Simulation summary

| Formula | Space group | Functional | RPA-calculated compound formation energy ΔEf per Ca [eV] |
|---|---|---|---|
| calcium boride (CaB4) | No. 127 | derived from the RPA on formation and cohesion (on r²SCAN's orbitals) | -2.08 |